According to PBEsol, a 5-atom Pd nanocluster on a single-layer 1T-PtSe2 nanosheet (unreacted with the surface) (remark: the same calculation in r2SCAN+rVV10 missed its lab check; rests on an intact structure that is metastable against reacting with the surface) has an energy of the non-flat (heaped or upright) geometry referenced to the flat-lying geometry of 0.13 eV. At the PBEsol level, the band of the Si-O stretch of O bonded to Hf and Si (mixed with the Hf-O stretch of O bonded to Hf and Si; one mode per cell) at the reacting site before the step O-HfBr3* + NH3 → O-HfBr2(NH2)* + HBr (earlier: HfBr4 binds at O-H and loses Br as HBr) on hydroxylated (101) face of α-cristobalite SiO2 with 4.9 OH nm⁻² present as single silanols (cell area 1.6 nm²) shows an average bond length for the stretching mode of 1.630 Å. According to r²SCAN-D4//ωB97X-D3(BJ), the gas-phase ion-pair formation e⁻ + Si(OMe)3(Me-amd) → Si(OMe)3⁺ + Me-amd⁻ + e⁻ (Me-amd: N,N'-dimethylacetamidinato) (remark: not checked against measurements) has a thermochemical threshold at 0 K of 8.68 eV. At the r2SCAN level, Mn on the Si sublattice at the Σ5 (310)[001] symmetric tilt GB of CoSi2 with the fluorite structure (solute coverage of one atom per 0.89 nm²) (remark: not checked against measurements) shows a solute binding energy at the most stable site relative to a substitutional site in bulk CoSi2, negative if bound of -0.99 eV. According to LDA on r²SCAN+rVV10 geometries, a vacuum-separated HfO2 (010) slab containing 6 cation planes and constructed from the non-centrosymmetric orthorhombic structure (space group Pca2_1) (polar axis c, 2×1 cell, bare, doped with 1 Ti for Hf per 53 Å² cell, dopants in the outermost cation layer at the face with the higher vacuum level before doping) (remark: the same calculation in r2SCAN+rVV10 missed its lab check) has an E_seg (vs. middle of the film, negative = favorable) of -0.751 eV per Ti. According to RPBE, the perfect fcc lattice of copper (0 K tension perpendicular to (117), fixed in-plane lattice, zero shear, smallest oriented cell, no slip possible) (remark: not checked against measurements) has an ideal strength in tension, taken as the highest normal stress of 19.3 GPa. According to r2SCAN, α-Ga2O3 (R-3c) with Si/(Si+Ga) = 3.12% (1.3×10²¹ cm⁻³) (non-SOC calculation, ordered array of neutral impurities, host at its undoped r2SCAN lattice constants) (remark: not checked against measurements) has a penetration of the Fermi level into the rigid conduction band of the undoped host filled with as many electrons of 1.280 eV and a DOS at the Fermi level in the rigid-band approximation (undoped host, same electron density) of 2e+21 per eV per cm³. At the r²SCAN+rVV10//rev-vdW-DF2 level, the reaction Ni(dmap)* + H* → Ni* + Hdmap* on Al-terminated Ni2Al3(10-11) (Hdmap: 1-dimethylamino-2-propanol, dmap: 1-dimethylamino-2-propoxide) (remark: this method puts whole depositions too far uphill) shows a reaction energy for separately adsorbed reactants and products of 2.10 eV.